{"formula": "Pd2CuIn", "sg": "Fm-3m", "xc": "r²SCAN", "calculated bandgap [eV]": 0.00}
{"formula": "La2Mg3Pd2Al", "sg": "Cm", "xc": "r²SCAN", "free-carrier plasma frequency [eV]": 2.85, "Fermi velocity vF (rms) [×10⁵ m/s]": 3.82, "resistivity–mean free path product (ρλ) [×10⁻¹⁶ Ω m²]": 24.8, "lowest plasma frequency ωp [eV]": 2.20, "maximum plasma energy ħω_p [eV]": 3.68, "resistivity scaling figure of merit ρλ for the best axis [×10⁻¹⁶ Ω m²]": 16.3}